| Compound | Space group | System | Theory | Remark | Result |
|---|---|---|---|---|---|
| Sc$_{6}$Zn$_{5}$Sn | #65 | (010) surface, 14.2 Å film | DFT-HSE06 | - | density of states within about 0.2 eV of the Fermi level 0.763 states/eV per atom |
| Ba$_{2}$CaTaO$_{6}$ | #12 | neutral Ba monovacancy (VBa), 30-atom cell, from the pure elements | DFT-HSE06 | doubtful: it includes the strain energy of another functional's geometry | formation energy 10.40 eV |
| Hf$_{2}$SnS$_{6}$ | - | ultrathin sheet | r2SCAN+D3(BJ)-ATM | - | electron affinity 5.76 eV |
| CoSb$_{2}$F$_{12}$ | #2 | ultrathin sheet, 2 layers | r2SCAN+rVV10 | - | largest spin moment on one atom 2.711 μB |
| La2AlSi2 | P4/mbm | neutral La-on-Al antisite, 30-atom cell | DFT-PBEsol | - | density of states within about 0.4 eV of the Fermi level 0.493 states/eV per atom |
| BaPd$_{2}$Ge | #194 | neutral antisite Pd on the Ge sublattice (PdGe), 32-atom cell | DFT-r2SCAN | - | density of states within about 0.4 eV of the Fermi level 0.506 states/eV per atom |
| ZrNb$_{2}$N | #129 | - | SG4 | - | density of states within about 0.4 eV of the Fermi level 0.766 states/eV per atom |
| CoPtNi$_{3}$Cu$_{2}$Al$_{7}$ | #38 | - | DFT-PBEsol | - | net magnetic moment 0.02 μB/atom |
| CaCu$_{2}$Ga$_{3}$ | #191 | Pt on the Cu site (PtCu), 1 in 12 | DFT-HSE06 | - | substitution energy -1.51 eV |
| ScZrAl | I4mm | (110) surface, 11.1 Å film | DFT-r2SCAN | - | density of states within about 0.2 eV of the Fermi level 0.959 states/eV per atom |
| Ag$_{2}$PbMnCl$_{6}$ | #148 | - | PBEsol+U | - | largest spin moment on one atom 4.474 μB |
| Nb$_{2}$Sn$_{3}$S$_{6}$Se$_{4}$ | #1 | Ta on the Sn site (TaSn) (next to 4 S and 2 Se), 1 in 6 | HSE06+D3(BJ) | doubtful: it includes the strain energy of another functional's geometry | substitution energy -1.30 eV |
| wurtz-stannite Cu$_{2}$CdSiS$_{4}$ | - | Fe on the Si site (FeSi), 1 in 4 | r2SCAN+rVV10 | - | net spin moment of the cell 4 μB; largest spin moment on one atom 3.488 μB |
| cubic SrFeO$_{3}$ | - | neutral O monovacancy (VO), 35-atom cell | DFT-PBEsol | - | density of states within about 0.4 eV of the Fermi level 0.291 states/eV per atom; spin polarisation near the Fermi level -39.18 %; net spin moment of the cell 23.72 μB; largest spin moment on one atom 2.798 μB |
| V$_{4}$Mo$_{5}$ | #139 | (110) surface, 19.4 Å film | DFT-r2SCAN | - | calculated band gap 0.00 eV |
| SrPtO$_{3}$ | #148 | - | DFT-HSE06 | - | calculated smallest direct gap 3.072 eV; hole mass (harmonic mean over directions) 3.091 m_e |